amorphous InGaZnO4, O atom (bonded to 2 In and 1 Ga; 3.54 Å from the defect) at an O vacancy holding one H (charge +1; as H on metal; the missing O was bonded to 2 In and 1 Zn; nearest metals In at 2.0 Å, In at 2.2 Å, Zn at 2.6 Å, Ga at 3.4 Å and Ga at 3.6 Å)
functional: r2SCAN
remark: not checked against measurements; a learned potential made the glass; includes a lasting rearrangement of the glass; without the cell's charged background, about 0.2 eV higher per unit of positive charge; with the core hole its sign may differ
initial-state O 1s binding-energy shift (relative to its element's mean in the defect-free film): -0.44 eV
initial-state O 1s binding-energy shift (relative to the same atom without the defect): 0.20 eV